First-principles data

DFT-PBEsol run on RuCo3Si4 (R3), -0.5% uniaxial strain along [1-100] finished: mean ε_trans = 0.146 %
DFT-PBE run on CdSiNSb (P3m1), +1.5% uniaxial strain along [1-100] finished: mean ε_trans = -0.340 %